Calculated properties

tetragonal ZnMg$_2$CaN in P4/mmm, #123
functional: DFT (LDA)
remark: doubtful: the cell and its end members may not have kept one structure
mixing enthalpy with respect to Pm$\bar{3}$m Ca$_3$ZnN and Pm$\bar{3}$m Mg$_3$ZnN: 23.63 meV per atom